Calculated properties

r²SCAN predicts that SnCuPt$_{4}$ in C2/m has an elastic constant (C46) of -14.9 GPa.